Calculated properties

With r2SCAN, we obtain for an In atom (bonded to 6 O at 2.08 to 2.30 Å) in amorphous oxide with a metal composition of In:Ga:Zn = 10:1:1 (defect-free, quenched sample 4) (remark: such values missed their lab check, which had only other elements; a learned potential made the glass; the sign means little, as η is near 1) a C_Q(¹¹⁵In) of 134 MHz and an electric field gradient asymmetry parameter of 1.
With LAK on r²SCAN geometries, we obtain for an In atom (bonded to 6 O; 2.69 Å from the defect) at an O vacancy (charge +2; the missing O was bonded to 3 In and 1 Ga; nearest metals In at 2.2 Å, In at 2.3 Å, Ga at 2.3 Å, In at 2.7 Å and In at 3.4 Å) in amorphous InGaZnO4 cooled from the melt at 270 K/ps (remark: such values missed their lab check, which had only other elements; a learned potential made the glass; the structure isn't a minimum in HSE06) a C_Q(¹¹⁵In) of -152 MHz.
Calculations on an In atom (bonded to 5 O at 2.08 to 2.27 Å) (the lower in coupling of 2 such) in amorphous In2O3 (defect-free, quenched sample 2) with r²SCAN with semicore states (remark: such values missed their lab check, which had only other elements; a learned potential made the glass) yield a C_Q(¹¹⁵In) of -185 MHz.
With LAK on r²SCAN geometries, we obtain for an In atom (bonded to 5 O and 1 H; to 5 O without the defect; 1.96 Å from the defect) at interstitial H (charge -1; as H on metal; nearest metals Zn at 1.7 Å, In at 2.0 Å, In at 2.8 Å, In at 3.0 Å and Zn at 3.1 Å) in amorphous oxide with a metal composition of In:Ga:Zn = 5:1:6 (remark: such values missed their lab check, which had only other elements; a learned potential made the glass; usually not the lowest form at this charge) a C_Q(¹¹⁵In) of 191 MHz.
Calculations on an In atom (bonded to 5 O; 2.83 Å from the defect) at interstitial H (charge -1; as H on metal; nearest metals Zn at 1.8 Å, In at 1.9 Å, In at 2.8 Å, Zn at 3.1 Å and Ga at 3.3 Å) in amorphous oxide with a metal composition of In:Ga:Zn = 3:1:2 with LAK on r²SCAN geometries (remark: such values missed their lab check, which had only other elements; a learned potential made the glass; usually not the lowest form at this charge) yield a C_Q(¹¹⁵In) of -183 MHz.
With HSE06 on r²SCAN geometries, we obtain for an In atom (with a share of the trapped electrons; neighbours O at 2.13, 2.16, 2.17 and 2.39 Å; nearest metal Zn at 2.88 Å; 1.91 Å from the defect) at an O vacancy (charge 0; the missing O was bonded to 2 In and 2 Zn; nearest metals Zn at 1.6 Å, In at 1.9 Å, In at 2.2 Å, Zn at 2.4 Å and In at 3.5 Å) in amorphous oxide with a metal composition of In:Ga:Zn = 2:1:1 (remark: such values missed their lab check, which had only other elements; a learned potential made the glass) a C_Q(¹¹⁵In) of 294 MHz and an electric field gradient asymmetry parameter of 0.29.
Calculations on an In atom (bonded to 5 O; 3.99 Å from the defect) at an O vacancy holding one H (charge -1; as H on metal; the missing O was bonded to 3 In and 1 Zn; nearest metals Zn at 1.8 Å, In at 1.8 Å, In at 2.2 Å, Zn at 2.9 Å and In at 3.2 Å) in amorphous indium-zinc oxide (2:1 In:Zn) with HSE06 on r²SCAN geometries (remark: such values missed their lab check, which had only other elements; a learned potential made the glass; it may ionize in a larger cell; metals trap two of the electrons, and in HSE06 such forms are almost never as stable as charge +1) yield a C_Q(¹¹⁵In) of -154 MHz.
With r2SCAN, we obtain for an In atom (bonded to 6 O at 2.04 to 2.38 Å) in amorphous oxide with a metal composition of In:Ga:Zn = 1:1:2 (defect-free, quenched sample 1) (remark: such values missed their lab check, which had only other elements; a learned potential made the glass; the sign means little, as η is near 1) a C_Q(¹¹⁵In) of -228 MHz and an electric field gradient asymmetry parameter of 0.97.